1. InGaZnO4 (space group P2/m), Os on Ga's site, Ga and Zn ordered in rows, charge +3, spin 1, about Cs symmetry, nucleus: In with 6 O at 2.14 to 2.39 Å, 3.72 Å from the atom with the most spin: HSE06 (remark: the isotropic part lacks core polarization) principal ¹¹⁵In hyperfine coupling constant of smallest magnitude -2.80 MHz, principal ¹¹⁵In hyperfine coupling constant of intermediate magnitude -7.97 MHz, A(¹¹⁵In) principal value (largest in magnitude) -8.32 MHz
2. bixbyite In2O3 (space group Ia-3), vacancy of In, charge 0, spin 1/2, on the In site with 6 O at a mean 2.19 Å, about C2 symmetry, nucleus: In with 5 O at 2.09 to 2.19 Å, 2.51 Å from the atom with the most spin, mean of 2 alike: HSE06 (remark: the isotropic part lacks core polarization) principal ¹¹⁵In hyperfine coupling constant of smallest magnitude -27.8 MHz, principal ¹¹⁵In hyperfine coupling constant of intermediate magnitude -29.0 MHz, A(¹¹⁵In) principal value (largest in magnitude) -30.1 MHz